Computed values

Formula & System & Functional & I(5p) character of the attached electron's orbital after anion fragmentation [%] & rms radius of the added electron's orbital after fragmentation of the anion [Å] \\
\hline
gaseous CHF2I & name: difluoroiodomethane & ωB97M-V//ωB97X-D3(BJ) & 95 & 1.7 \\